Computed values

We ran r2SCAN+rVV10 on CsLu3Cu2Te6 [C2/m] and found that its energy above hull is 0.0 meV/atom, its cohesive energy is 4.36 eV/atom, its density is 6.96 g/cm³ and its formation energy with spin-orbit coupling is -1.194 eV/atom. We ran r2SCAN on BaMg2Al2 [I4/mmm] and found that its wavelength (dip in reflectance) is 480 nm and its reflectance (dip in reflectance) is 48 %. When Pt4GaSi [P4/mmm] is calculated with r2SCAN, the shear modulus is 71.5 GPa, the Young's modulus is 193 GPa, the Poisson ratio is 0.35, the density is 15.3 g/cm³, the hydrostatic bulk modulus is 212 GPa and the universal anisotropy index is 0.48. We ran r2SCAN on MgZrRh [P4/nmm] and found that its plasma frequency is 3.59 eV, its rms Fermi velocity is 4.29 ×10⁵ m/s, its resistivity times mean free path is 17.4 ×10⁻¹⁶ Ω m², its lowest plasma frequency is 2.91 eV, its highest plasma frequency is 3.88 eV and its resistivity times mean free path along best axis is 15.4 ×10⁻¹⁶ Ω m². When CoNbO4 [C2/m] is calculated with r2SCAN+SOC, the valence spin splitting is 0.00 meV, the valence spin splitting coefficient α is 0.00 eV Å, the conduction spin splitting is 0.00 meV and the conduction spin splitting coefficient α is 0.00 eV Å. We ran r2SCAN+rVV10 on Ag2BiGeTe4 [I-42m] and found that its energy of formation is -0.01 eV/atom. When MgAg6In [Amm2] is calculated with r2SCAN, the interband ε2 (0.5 eV) is 94, the interband ε2 (0.75 eV) is 52, the interband ε2 (1 eV) is 34, the interband ε2 (1.25 eV) is 17, the interband ε2 (1.5 eV) is 10 and the interband ε2 (2 eV) is 5.7. We ran r2SCAN on La3NiSn [P63/mmc] and found that its states at the Fermi level per eV per atom of its element (La 5d) is 1.29, its states at the Fermi level per eV per atom of its element (La 4f) is 0.17, its states at the Fermi level per eV per atom of its element (Ni 3d) is 0.68, its states at the Fermi level per eV per atom of its element (Sn 5s) is 0.046 and its states at the Fermi level per eV per atom of its element (Sn 5p) is 0.38.